First-principles data

According to RPBE, ordered Ba<sub>0.5</sub>Ca<sub>0.5</sub>TiO<sub>3</sub> (Imm2) (remark: doubtful) has a hole effective mass (harmonic mean over directions) of 1.468 m₀.
At the PBEsol+D3 level, ZnPb<sub>2</sub>I<sub>6</sub> (P3m1) shows a hole effective mass (harmonic mean over directions) of 0.433 m₀.
According to PW91, an isolated sheet of ordered GaSe<sub>0.5</sub>S<sub>0.5</sub> (-1% uniaxial strain along the shortest lattice vector) (remark: doubtful) has a hole effective mass (harmonic mean over directions) of 2.354 m₀.
At the r²SCAN level, Ru4GeSi3 (R3) (remark: doubtful: the gap is so narrow that the bands may be inverted) shows a hole effective mass (harmonic mean over directions) of 1.191 m₀.
According to PBE+D3(BJ), Cu<sub>7</sub>NaO<sub>4</sub> (C2/m) (remark: doubtful) has a hole effective mass (harmonic mean over directions) of 0.968 m₀.
According to PBE+SOC, cubic perovskite SnBaO<sub>3</sub> (remark: doubtful) has a hole effective mass (harmonic mean over directions) of 0.983 m₀.
According to GGA-PBE, Pb2TiSnO6 (Pmm2) has a hole effective mass (harmonic mean over directions) of 0.614 m₀.
According to GGA-PBE, NbYO<sub>4</sub> (Cmmm) has a hole effective mass (harmonic mean over directions) of 2.363 m₀.
At the optB88-vdW level, a sheet of Sn3Ge5S3Se5 shows a hole effective mass (harmonic mean over directions) of 0.391 m₀.
According to LAK, CdCrO4 (I41/amd) has a hole effective mass (harmonic mean over directions) of 2.920 m₀.
According to r²SCAN, Al<sub>2</sub>LaYO<sub>6</sub> (P-3m1) has a hole effective mass (harmonic mean over directions) of 1.770 m₀.
At the GGA-PBEsol level, LuScO3 (P3m1) shows a hole effective mass (harmonic mean over directions) of 0.843 m₀.
According to optB88-vdW, ordered Y<sub>3</sub>Sc<sub>0.5</sub>In<sub>0.5</sub>N<sub>4</sub> (P2/m) ((001) in-plane biaxial strain of +1%, no out-of-plane cell relaxation) has a hole effective mass (harmonic mean over directions) of 0.442 m₀, a strain energy of 3.626 meV atom⁻¹ and an average in-plane normal stress (+ tensile, − compressive) of 3.994 GPa.
At the GGA-PBEsol level, AlGa<sub>5</sub>P<sub>6</sub> (Cm) ((001) in-plane biaxial strain of +2%, no out-of-plane cell relaxation) shows a hole effective mass (harmonic mean over directions) of 0.220 m₀, a strain energy of 9.815 meV atom⁻¹ and an average in-plane normal stress (+ tensile, − compressive) of 3.905 GPa.
According to GGA-PBE, ordered AlP<sub>0.5</sub>As<sub>0.5</sub> (Cm) has a hole effective mass (harmonic mean over directions) of 0.290 m₀, a Hill shear modulus of 43.37 GPa, a Hill-averaged Young's modulus of 109.0 GPa, a Poisson's ratio (Voigt–Reuss–Hill average) of 0.257 and an empirical Vickers hardness estimate of 6.549 GPa.
According to r²SCAN, InAl<sub>5</sub>N<sub>6</sub> (P2/m) has a hole effective mass (harmonic mean over directions) of 0.861 m₀.
At the DFT-LDA level, ordered Mg<sub>0.5</sub>Zn<sub>0.5</sub>F<sub>2</sub> (P-42<sub>1</sub>m) (remark: doubtful) shows a hole effective mass (harmonic mean over directions) of 4.891 m₀.
According to GGA-PBE, NaLaOS (P4/nmm) (remark: doubtful) has a hole effective mass (harmonic mean over directions) of 0.748 m₀.
At the GGA-PBE level, Al<sub>2</sub>Ga<sub>4</sub>P<sub>3</sub>Sb<sub>3</sub> (P-4m2) (using the Ga<sub>4</sub>Al<sub>2</sub>P<sub>3</sub>As<sub>3</sub> cell parameters) shows a hole effective mass (harmonic mean over directions) of 0.173 m₀.
According to GGA-PBEsol, BaSi6N8 (Imm2) (+1.8% shear strain between [001] and [010]) has a hole effective mass (harmonic mean over directions) of 1.758 m₀, a strain energy of 0.909 meV atom⁻¹ and a τ of 1.350 GPa.
According to PBE+U, Cr<sub>2</sub>CuK<sub>3</sub>O<sub>8</sub> (P-3m1) (remark: doubtful) has a hole effective mass (harmonic mean over directions) of 7.215 m₀.
At the mBJ level, ordered Sn<sub>0.25</sub>Si<sub>0.5</sub>Ge<sub>0.25</sub>O<sub>2</sub> (P-1) shows a hole effective mass (harmonic mean over directions) of 1.647 m₀.
At the AM05 level, YIn2AlO6 (R3) (+1.6% uniaxial strain along [0001]) shows a hole effective mass (harmonic mean over directions) of 2.278 m₀, a strain energy of 1.623 meV atom⁻¹ and a uniaxial stress (+ tensile, − compressive) of 2.959 GPa.
At the GGA-PBE level, an isolated sheet of Bi<sub>2</sub>S<sub>3</sub> (remark: doubtful) shows a hole effective mass (harmonic mean over directions) of 1.116 m₀.
At the DFT-LDA level, Cd<sub>2</sub>MgSeTe<sub>2</sub> (P3m1) shows a hole effective mass (harmonic mean over directions) of 0.188 m₀.
At the r2SCAN+D3(BJ) level, ordered SnS<sub>1.5</sub>Se<sub>0.5</sub> (Cm) (at 1.5 gigapascals) shows a hole effective mass (harmonic mean over directions) of 0.916 m₀.
According to r²SCAN, TiSi<sub>2</sub>O<sub>6</sub> (C2) (biaxial ε<sub>∥</sub> = -0.5%, (100) plane) has a hole effective mass (harmonic mean over directions) of 2.748 m₀.
At the GGA-PBEsol level, ilmenite-type SnMgO<sub>3</sub> (biaxial ε<sub>∥</sub> = -1%, (0001) plane) shows a hole effective mass (harmonic mean over directions) of 1.727 m₀, a strain energy of 2.735 meV atom⁻¹ and an average in-plane normal stress (+ tensile, − compressive) of -3.613 GPa.
According to vdW-DF, ZrPbBa<sub>2</sub>O<sub>6</sub> (P4/mmm) (remark: doubtful) has a hole effective mass (harmonic mean over directions) of 1.226 m₀.
According to GLLB-SC, ordered W<sub>0.25</sub>Mo<sub>0.75</sub>S<sub>1.5</sub>Se<sub>0.5</sub> (Pm) (uniaxial strain ∥ [010]: +1%, transverse dimensions constant) has a hole effective mass (harmonic mean over directions) of 0.786 m₀.
According to r²SCAN, TaFePb<sub>4</sub>O<sub>8</sub> (Cmmm) (remark: doubtful) has a hole effective mass (harmonic mean over directions) of 1.072 m₀.
At the DFT-LDA level, sphalerite (ZnS) (biaxial ε<sub>∥</sub> = +2.4%, (001) plane) shows a hole effective mass (harmonic mean over directions) of 0.342 m₀, a strain energy of 6.452 meV atom⁻¹ and an average in-plane normal stress (+ tensile, − compressive) of 2.260 GPa. In experiments on unstrained ZnS (zincblende, F-43m), the hole mass is 0.59 m_e (300 K).